We ran B3LYP-D4/C-PCM on the third transition state in the aqueous cleavage of the In-O bond of In(OH)2(H2O)-OZn(OH)(H2O)2 (a cluster model of an oxide of In, Ga, Zn or Sn, such as IGZO or ITO) by HCl (3 further explicit waters, etchant at 1 mol/L, its parts already together, a path on which the metal first binds the new group; at this point: In-O breaks) and found that its In–O_LG distance (LG: leaving group) is 3.134 Å and its modulus of the imaginary frequency ωi is 82 cm-1.